Computed values

cubic MoPdNi4 (space group F-43m, no. 216); r2SCAN; mass density 10.24 g/cc; mean nearest-neighbour (NN) spacing 2.453 angstrom; unit-cell parameter a 6.569 angstrom; ⟨d⟩ from the Mo site to its 16 NNs 2.753 angstrom
tetragonal RbCdP (space group P4/nmm, no. 129); r2SCAN; mass density 4.572 g/cc; mean nearest-neighbour (NN) spacing 2.980 angstrom; unit-cell parameter a 4.531 angstrom; lattice parameter c 8.099 angstrom; ⟨d⟩ from the Cd site to its 4 NNs 2.738 angstrom
orthorhombic CaInAuAl (space group Cmc21, no. 36); r2SCAN; mass density 7.257 g/cc; mean nearest-neighbour (NN) spacing 2.809 angstrom; unit-cell parameter a 4.487 angstrom; lattice parameter b 10.60 angstrom; lattice parameter c 7.290 angstrom; ⟨d⟩ from the In site to its 12 NNs 3.152 angstrom
Zr2RuAl3 (space group R-3m); r2SCAN; mass density 5.906 g/cc; mean nearest-neighbour (NN) spacing 2.749 angstrom; unit-cell parameter a 5.276 angstrom; lattice parameter c 12.75 angstrom; ⟨d⟩ from the Zr site to its 16 NNs 3.114 angstrom
monoclinic ScAsSe3 (space group P21/m, no. 11); HSE06; mass density 4.770 g/cc; mean nearest-neighbour (NN) spacing 2.633 angstrom; unit-cell parameter a 6.812 angstrom; lattice parameter b 3.815 angstrom; lattice parameter c 9.822 angstrom; conventional-cell β 103.3 degrees
monoclinic SrS3 (space group Pc, no. 7); r2SCAN; mass density 3.029 g/cc; mean nearest-neighbour (NN) spacing 2.313 angstrom; unit-cell parameter a 5.211 angstrom; lattice parameter b 7.018 angstrom; lattice parameter c 7.107 angstrom; conventional-cell β 129.2 degrees
Zr4Nb4AlGa3 (space group Amm2); r2SCAN; mass density 7.073 g/cc; mean nearest-neighbour (NN) spacing 2.787 angstrom; unit-cell parameter a 5.470 angstrom; lattice parameter b 5.468 angstrom; lattice parameter c 15.27 angstrom; mean separation ⟨d⟩ between gallium and its 9 closest neighbors 2.821 angstrom
monoclinic InAl3N2As2 (space group Cm, no. 8); r2SCAN; mass density 4.614 g/cc; mean nearest-neighbour (NN) spacing 2.126 angstrom; unit-cell parameter a 13.38 angstrom; lattice parameter b 3.566 angstrom; lattice parameter c 6.350 angstrom; conventional-cell β 117.4 degrees